DFT results

## triclinic ZnGa₃Al₂ (P-1, no. 2)
r²SCAN results
elastic constant (C11): 65.2 GPa
elastic constant (C12): 72.5 GPa
elastic constant (C13): 49.1 GPa
elastic constant (C22): 109 GPa
elastic constant (C23): 56.9 GPa
elastic constant (C33): 70.5 GPa